DFT results

| compound | space group | system | functional | remark | a_iso(²⁷Al) [MHz] | axial part b of the aluminum-27 hyperfine interaction (A∥ = A_iso + 2b) [MHz] |
|---|---|---|---|---|---|---|
| corundum (Al2O3) | - | F-N pair (F_O–N_O), charge +1, spin 1/2, about C1 symmetry, nucleus: Al with 5 O at 1.82 to 2.03 Å and 1 N at 2.10 Å, 2.1 Å from the atom with the most spin | DD-PBE0 on HSE06 geometries | the isotropic part lacks core polarization | 7.99 | 4.51 |
| wurtzite AlN | P63mc, No. 186 | S-vacancy pair (S_N–V_Al), charge +1, spin 3/2, about Cs symmetry, nucleus: Al with 4 N at 1.88 to 1.90 Å, 1.9 Å from the atom with the most spin, mean of 2 alike | PBEsol on HSE06 geometries | the ground state is unsure; the isotropic part lacks core polarization | -7.16 | 0.35 |